am-InGaZnO₄, O atom (bonded to 3 In and 1 Zn at 1.94 to 2.34 Å), pristine structure from quench run 7 | r²SCAN with semicore states (remark: such values missed their lab check; a learned potential made the glass; the sign means little, as η is near 1) | quadrupole coupling C_Q of ¹⁷O: -2.47 MHz